formula & symmetry & system & method & remark & vertical photoionization energy (electron release from charge -5) [eV] & vertical emission energy if radiative (hole capture at charge -5) [eV] \\
\hline
hafnium(IV) oxide & Pca2$_1$, #29 & tantalum on the hafnium site, net spin 1 μB at charge -4 and 0 μB at charge -5 & DD-r²SCAN & an unsure charge correction; such values missed their lab check & 1.43 & 5.45 \\